DFT-LDA gives Si5C3Ge2 (Imm2) (at 3 GPa) a D(E) averaged from about 0.2 eV below to about 0.2 eV above EF of 0.186 states/eV per atom.
DFT (PBE) predicts that GaTaO4 (Cmc21) (+2% biaxial strain in the (010) plane) has a d_max from Ga to its first coordination shell of 2.047 Å and an ε⊥ (normal to the (010) plane) of -1.893 %.